Calculated properties

formula & symmetry & theory & result \\
\hline
Bi2ZnO6 & P42/mnm & DFT-r2SCAN & density 8.35 g/cm³; energy above competing phases 48 meV/atom; cohesive energy 3.62 eV/atom \\
RuAl$_2$Si & Pna2$_1$, no. 33 & DFT-r2SCAN & density 5.06 g/cm³; energy above competing phases 137 meV/atom; cohesive energy 4.98 eV/atom; states at Fermi level 0.26 per eV per atom \\
Co3Ni3Cu & R-3m & DFT-r2SCAN & density 9.22 g/cm³; energy above competing phases 18 meV/atom; cohesive energy 4.58 eV/atom; states at Fermi level 0.68 per eV per atom \\
CoBe$_3$O & P$\bar{4}$m2, no. 115 & DFT-r2SCAN & density 4.36 g/cm³; energy above competing phases 53 meV/atom; cohesive energy 5.06 eV/atom; states at Fermi level 0.18 per eV per atom \\